Computed values

Crystal  Symmetry  System  Theory  50% quantile of the κ_L-weighted phonon frequency distribution for a 100 nm grain size [cm⁻¹]  90% quantile of the κ_L-weighted phonon frequency distribution for a 100 nm grain size [cm⁻¹]
YRbS4  No. 125  at 600 K  r2SCAN  69  169
Mg3SiO4F2  Pnma  at 300 K  r2SCAN  114  246
Na5GeP3  No. 14  at 300 K  r2SCAN  47  184
Mn2CaSr3O5S2  No. 119  at 300 K  r2SCAN  95  302